Simulation summary

Mg2Y2Au2AgZn in P-4m2
functional: PET-MAD-S 1.6 (machine-learned potential)
ΔH_f: -0.58 eV/atom

ordered In₀.₅Al₀.₅N in R3̄m, biaxial ε_∥ = +1.2%, (0001) plane
functional: r2SCAN meta-GGA
strain component in the direction normal to (0001): -0.442 %

MgCd2Hg2Se5 in I-4m2, -1.2% uniaxial strain along [110]
functional: HISS
average volume per atom: 28.1 Å3/atom

MgCu₂GeTe₃Se in Cm
functional: PET-OMAD-S (machine-learned potential)
average volume per atom: 26.4 Å3/atom